Simulation summary

Compound	Space group	Functional	Result	observed
Zr6CO2	P-31m	r2SCAN	density 6.71 g/cm³; energy above competing phases 71 meV/atom; cohesive energy 6.79 eV/atom; states at Fermi level 0.82 per eV per atom	-
Ge5Te6	R-3m	r²SCAN+rVV10	density 6.31 g/cm³; energy above competing phases 24 meV/atom; cohesive energy 3.25 eV/atom; states at Fermi level 0.50 per eV per atom	-
antiperovskite Ti3InN	-	PBEsol	density 6.33 g/cm³; energy above competing phases 14 meV/atom; states at Fermi level 0.92 per eV per atom	density 6.15 g/cm³ (cubic, X-ray density)
DyPt2Si2	I4/mmm	r²SCAN+rVV10	density 12.00 g/cm³; energy above competing phases 70 meV/atom; states at Fermi level 0.52 per eV per atom	-
Mg2VO3	I4/mmm	r²SCAN+U	density 4.25 g/cm³; energy above competing phases 14 meV/atom	-
Zn2SiO4-III	Pnma	r2SCAN	density 4.26 g/cm³; energy above competing phases 14 meV/atom; cohesive energy 4.93 eV/atom	Zn2SiO4 (willemite, R-3): density 4 g/cm³ (specific gravity)
MgNiSiO4	Pnma	r²SCAN+U	density 4.07 g/cm³; energy above competing phases 29 meV/atom	-
Ta3SnC	Cmcm	r2SCAN	density 13.93 g/cm³; energy above competing phases 128 meV/atom; cohesive energy 7.26 eV/atom; states at Fermi level 0.51 per eV per atom	-
Ag2CuSbTe4	I-42m	r2SCAN	density 6.04 g/cm³; energy above competing phases 50 meV/atom; cohesive energy 2.71 eV/atom; states at Fermi level 0.33 per eV per atom	-
Ti4PbC3	P63/mmc	r2SCAN	density 7.06 g/cm³; energy above competing phases 9 meV/atom; cohesive energy 6.40 eV/atom; states at Fermi level 0.32 per eV per atom	-
AgScO2	P63/mmc	r2SCAN	density 5.57 g/cm³; energy above competing phases -32 meV/atom; cohesive energy 5.64 eV/atom	-
HoCuGe	P63mc	r2SCAN	density 9.05 g/cm³; energy above competing phases -60 meV/atom; states at Fermi level 0.13 per eV per atom	-